- hydroxylated (0001) surface of wurtzite ZnO with 5.6 bridging OH groups per nm², reaction Ru(EtCp)2 → Ru(EtCp)* + EtCp* (Ru(EtCp)2 = bis(ethylcyclopentadienyl)ruthenium), 1.08 nm² cell, gas at 10 Pa: transition-state theory on rev-vdW-DF2//r²SCAN+rVV10 (remark: this method missed its lab check on sticking probabilities; crowded by its periodic images; the polar slab has an unscreened field; the saddle covers only part of the step) Arrhenius activation energy of the reaction from the adsorbed state (250 °C) 1.58 eV, log10 of the rate constant of the reaction from the adsorbed state in s⁻¹ (250 °C) -2.2, log10 of the reverse rate constant in s⁻¹ (250 °C) 1.2, log10 of the forward rate per site in s⁻¹, ignoring the reverse reaction (250 °C) -8.5
- clean Cu(111) surface, reaction HfCp2Me2 → HfC11H13* + CH3* (HfCp2Me2 = bis(cyclopentadienyl)dimethylhafnium) at a full inhibitor layer of pyridine (bound by pyridine → C5H4N* + ½ H2; 4.7 per nm²), 1.48 nm² cell, gas at 10 Pa: transition-state theory on optB88-vdW//r²SCAN+rVV10 (remark: not checked against measurements; a structure isn't fully relaxed; a surface atom is drawn up, over an unknown barrier; from a constrained structure, not a true saddle; the inhibitors move aside, over an unknown barrier; with estimated vibrations) Arrhenius activation energy of the reaction from the adsorbed state (250 °C) 4.77 eV, log10 of the rate constant of the reaction from the adsorbed state in s⁻¹ (250 °C) -34.0, log10 of the reaction probability per collision (250 °C) -45.4